AuTlCs2Br6 (space group Fm-3m) (at the lattice parameters of Cs2TlBiBr6) was studied in PBE, where its theoretical E_gap equals 0.0 eV.